Calculated properties

formula  space group  system  functional  result
Mg4MoN4  P-43m  -  PET-OMat-S (machine-learned potential)  heat of formation -0.28 eV per atom
CaTiMn4Si4  #12  -  PET-OMat-S (machine-learned potential)  atomic volume 14.7 Å3/atom
CoO2  -  free-standing 2D crystal  DFT (PBEsol)  workfunction 7.60 eV
NbMo  Cmm2  -  DFT-LDA  atomic volume 16.0 Å3/atom